{"formula": "In6 S1 Se5", "sg": "Cm", "case": "free-standing 2D crystal, 1L nanosheet", "xc": "PET-OMat-S+D3(BJ) (machine-learned potential)", "cleavage energy Ecl [J m-2]": 0.31}